| Crystal | Symmetry | Case | Method | Result |
|---|---|---|---|---|
| Mn₃Fe₂Co | Cm | - | PBEsol | mean atomic volume 10.7 Å3/atom |
| Pb₂ZrO₆ | P3̄m1 | - | MACE-MPA-0 (machine-learned potential) | enthalpy of formation -1.73 eV atom⁻¹ |
| IrPtNi₂Al₄ | R3̄m | - | PBEsol | enthalpy of formation -0.80 eV atom⁻¹ |
| Rh₄CuAl₃ | Pmmm | P = 4.5 GPa | OFR2 | calculated bandgap energy 0.00 eV |